Task: estimate the GFN1-xTB (tight binding) result for rhombohedral B2NP [R3m].
Answer: lowest optical phonon frequency at Γ (imaginary shown as negative) 175.4 cm-1

Q: What does PBEsol give for RbGaH4 [F-43m] (+1% biaxial strain in the (111) plane)?
A: The lowest optical phonon frequency at Γ (imaginary shown as negative) is 77.24 cm-1, the direction-averaged optical dielectric constant is 2.802, the n_avg (long-wavelength limit, mean over directions) is 1.674 and the optical birefringence (extraordinary minus ordinary) is 0.002.